Simulation summary

crystal; space group; system; functional; remark; result
CdHg3ZnSe5; Imm2; neutral Zn-on-Hg antisite (site 1 of 3), 30-atom cell; DFT-LDA; -; theoretical ε(lowest unoccupied) − ε(highest occupied) 0.000 eV
FePt6Cu; P4/mmm; Ru substituting for Fe, 1 in 4; SevenNet-0 (machine-learned potential); -; substitution energy E_sub 1.04 eV
Hf-Cu-Zn compound Hf5CuZn4; P4/mmm; -; DFT (PBEsol); -; minimum optical phonon frequency ω_min at the Γ point (imaginary modes negative) 48.87 cm^-1
Zr-Ni-Au compound Zr8Ni3Au; C222; Pt_Ni center (site 1 of 3), 1 of 9 replaced; HSE03; -; density of states within about 0.4 eV of the Fermi energy 0.937 states/eV per atom
Rh-Ni compound Rh7Ni2; P-31m; -; DFT (r2SCAN); -; "density of states within about 0.4 eV of the Fermi energy 1.314 states/eV per atom; spin polarization ratio near the Fermi energy -2.11 %; maximum spin magnetic moment on a single atom 0.934 μB"
Mo2SSeTe2; Cm; sheet, 3 layers; DFT (r2SCAN); doubtful; IP 5.24 eV
magnesium cadmium selenide MgCd4Se5; Cm; (010) surface plane, thickness t = 4.3 Å; PET-OMat-S+D3(BJ) (machine-learned potential); -; surface energy per unit area 0.43 J/m^2
Pt5S3Se5Te2; P3m1; -; HSE06+D3(BJ); doubtful: it relaxed to a cell whose proportions differ from the given one's by over 8%; E_form -0.45 eV atom⁻¹
Co-Ag-Cu compound Co2Ag2Cu; -; (001) thin film, thickness ≈ 11 Å, indices referred to the ordered cell, Ru substituted for the outermost Ag; hybrid DFT (HSE06); -; magnetic moment 1.18 Bohr magnetons per atom
thallium indium sulfide Tl5InS4; C2/m; 2D sheet, thickness 1 layer; rev-vdW-DF2; -; IP 4.49 eV
Zr-Au-In compound Zr4AuIn3; P4/mmm; -; DFT (PBEsol); -; "C33 162.0 GPa; C44 86.48 GPa; Poisson's ratio from the Hill-averaged bulk and shear moduli 0.292; v_L (polycrystal) 4.489 km/s; v_t (polycrystal) 2.433 km/s; θ_D from elastic constants 294.7 K"
Zr-Ti-Sn compound ZrTiSn; P-62m; (10-10) surface plane, thickness t = 19.3 Å; DFT (r2SCAN); -; density of states within about 0.2 eV of the Fermi energy 0.853 states/eV per atom
La-Ir-Ga compound La2Ir3Ga; R-3m; -; HSEsol; -; density of states within about 0.4 eV of the Fermi energy 0.390 states/eV per atom
MgV4O10; P-1; Mo substituting for V (4-fold site), 1 in 8; DFT (r2SCAN); -; "a-axis length 5.004 Å; b-axis length 5.283 Å; lattice parameter c 7.788 Å; average nearest-neighbor distance at the 4-coordinate dopant site 1.771 Å; relative change in mean atomic volume 1.981 %"
Fe-Pt compound Fe3Pt2; -; (001) thin film, t_film ≈ 9 Å, surface ∥ parent {100}_cubic, outermost Fe → Mn; DFT (PBEsol); -; electron work function 4.20 eV
Ir-Ni-Ag compound IrNi6Ag; P4/mmm; -; HSE03; -; theoretical VBM–CBM gap 0.00 eV